Computed values

Calculations on the band of the bend of SiH bonded to three Si (4 modes per cell) at the reacting site after the step Cl* + H* → HCl(g) (at two bonded surface atoms (Ge-Cl and Ge-H)) on otherwise H-covered Si(110) (1.3 nm² cell) with rev-vdW-DF2 (remark: the product may have lower forms) yield a harmonic wavenumber (intensity-weighted mean) of 603 cm-1. Calculations on the band of the O-H stretch of weakly hydrogen-bonded OH bonded to Si (2 modes per cell) at the reacting site before the step Mo(CO)6 → Mo(CO)5* + CO on (101)-oriented alpha-cristobalite SiO<sub>2</sub> with 4.9 Q3 Si-OH surface sites per nm² (1.6 nm² per periodic cell) with PBEsol (remark: such values missed their lab check in r2SCAN+rVV10) yield a harmonic wavenumber (intensity-weighted mean) of 3492 cm-1. With PBEsol at r2SCAN's lattice, we obtain for a C-on-O substitution paired with a Ca-on-Hf substitution (C<sub>O</sub>–Ca<sub>Hf</sub>) in m-HfO<sub>2</sub> (charge +2, at a 3-fold site of O, C1 symmetry, local vibrational mode: the highest of 2, mainly a stretch of O-C) (remark: its lab check passed, but had no case like this) a harmonic wavenumber of 1285 cm-1. With PBEsol, we obtain for the band of the symmetric C-H stretch of CH3 bonded to N (mixed with the C-H stretch of CH2 bonded to C and N; one mode per cell) at the reacting site after the step N-H* + Hf(NEtMe)4 → N-Hf(NEtMe)3* + HNEtMe on β-Si<sub>3</sub>N<sub>4</sub>(0001) with NH<sub>2</sub> and NH coverages of 6.0 and 6.0 nm⁻² (1.5 nm² per periodic cell) (remark: such values missed their lab check in r2SCAN+rVV10; the product may have lower forms) a harmonic wavenumber of 2845 cm-1.